restructured bare (001) surface of monoclinic ZrO₂ following exchange of 8.4 oxygen atoms per nm² for 2 F apiece, 1.07 nm² cell by r2SCAN+rVV10 (remark: a rebuilt layer, which a real surface needn't reach) => mean Bader charge (added F bonded to 2 Zr) -0.74 e, mean F-Zr bond length (added F bonded to 2 Zr) 2.098 Å
rearranged form of fluorinated α-Al2O3(1-102), with terminal F and bridging F, after adsorbing 1.6 HF per nm², 1.22 nm² cell by r2SCAN+rVV10 (remark: a rebuilt layer, which a real surface needn't reach) => mean Bader charge (added F bonded to 1 Al) -0.87 e, mean F-Al bond length (added F bonded to 1 Al) 1.629 Å
tetragonal SrTiO₃(001) (SrO termination), clean at the outset, carrying 2.5 adsorbed HCl per nm², 1.21 nm² cell by r2SCAN+rVV10 => mean Bader charge (added H bonded to 1 O) 0.58 e, mean H-O bond length (added H bonded to 1 O) 0.982 Å
Ir(100) surface carrying 3.4 adsorbed bromine atoms per nm², with no termination before adsorption, 1.18 nm² cell by r2SCAN+rVV10 => mean Bader charge (added Br bonded to 2 Ir) -0.26 e, mean Br-Ir bond length (added Br bonded to 2 Ir) 2.512 Å
Co(0001) surface carrying 9.5 adsorbed chlorine atoms per nm², with no termination before adsorption, 0.63 nm² cell by r2SCAN+rVV10 => mean Bader charge (added Cl bonded to 3 Co, in an fcc hollow) -0.52 e, mean Cl-Co bond length (added Cl bonded to 3 Co, in an fcc hollow) 2.343 Å
initially clean monoclinic WO₃(001) with 5.5 O per nm² each replaced by 2 Br, 1.08 nm² cell by r2SCAN+rVV10 (remark: a rebuilt layer, which a real surface needn't reach) => mean Bader charge (added Br bonded to 1 W) -0.37 e, mean Br-W bond length (added Br bonded to 1 W) 2.457 Å
ZrN (100) surface, bare before adsorption, with 7.2 × 10¹⁴ F atoms/cm² adsorbed, 0.84 nm² cell by r2SCAN+rVV10 => mean Bader charge (added F bonded to 1 Zr) -0.68 e, mean F-Zr bond length (added F bonded to 1 Zr) 1.897 Å
(101̄0) face of β-Si₃N₄ (4.5 NH₂ + 4.5 NH per nm²) after adsorption of 4.5 HF per nm², 1.32 nm² cell by r2SCAN+rVV10 => mean Bader charge (added F bonded to 1 Si) -0.88 e, mean F-Si bond length (added F bonded to 1 Si) 1.603 Å
SnO₂(110) (rutile, initially clean) following 1:2 O-to-F exchange of 7.0 O/nm², 1.29 nm² cell by r2SCAN+rVV10 (remark: a rebuilt layer, which a real surface needn't reach; sensitive to the slab's thickness) => mean Bader charge (added F bonded to 1 Sn) -0.69 e, mean F-Sn bond length (added F bonded to 1 Sn) 1.890 Å
diamond(100)-(2×1), with one H on each dimer atom, after replacing 11.9 H per nm² by Cl, 1.01 nm² cell by r2SCAN+rVV10 => mean Bader charge (added Cl bonded to 1 C) -0.20 e, mean Cl-C bond length (added Cl bonded to 1 C) 1.767 Å
hydroxylated MgO(111), with 13.1 bridging OH per nm², after adsorbing 2.2 HCl per nm², 0.92 nm² cell by r2SCAN+rVV10 => mean Bader charge (added H bonded to 1 Cl) 0.41 e, mean H-Cl bond length (added H bonded to 1 Cl) 1.407 Å
initially bare W(110), after adsorbing 4.7 Br per nm², 0.85 nm² cell by r2SCAN+rVV10 => mean Bader charge (added Br bonded to 3 W) -0.54 e, mean Br-W bond length (added Br bonded to 3 W) 2.706 Å
Cl/O/Ru(0001) coadsorption system (15.9 Cl/nm² added to 1/4 ML of hcp-site O in a 2×2 pattern), 1.01 nm² cell by r2SCAN+rVV10 (remark: a rebuilt layer, which a real surface needn't reach) => mean Bader charge (added Cl bonded to 1 Ru) -0.38 e, mean Cl-Ru bond length (added Cl bonded to 1 Ru) 2.250 Å
F-terminated rutile GeO₂(110) (terminal fluorine 5.6 nm⁻², bridging fluorine 5.6 nm⁻²) with HF then adsorbed at a coverage of 1.9 nm⁻², 1.07 nm² cell by r2SCAN+rVV10 (remark: sensitive to the slab's thickness) => mean Bader charge (added H bonded to 1 F) 0.75 e, mean H-F bond length (added H bonded to 1 F) 0.936 Å
clean (101̄0) surface of GaN following HBr adsorption to a coverage of 4.1 molecules/nm², 0.99 nm² cell by r2SCAN+rVV10 => mean Bader charge (added H bonded to 1 N) 0.41 e, mean H-N bond length (added H bonded to 1 N) 1.024 Å